DFT results

formula	space group	theory	result
Sn₂Bi₂Te₅	#8	r2SCAN meta-GGA	average distance from Te to its 4 nearest neighbors 3.132 Å
Mg₂Hg₄TeSe₅	#8	HSE06 hybrid DFT	average distance from Te to its 4 nearest neighbors 2.783 Å; average distance from Se to its 4 nearest neighbors 2.653 Å